Computed values

With r²SCAN, we obtain for RuCoSi2 (P4/mmm, No. 123) a volume per atom of 11.4 Å³ per atom.